First-principles data

* ScPt2In, (110) slab, thickness ≈ 7 Å, Sn substituted for the outermost In: r2SCAN meta-GGA (remark: doubtful) electron work function 4.27 eV
* V5GaAl2(100) surface (I4/mmm, No. 139), 9.1 Å thick: DFT-LDA electron work function 4.66 eV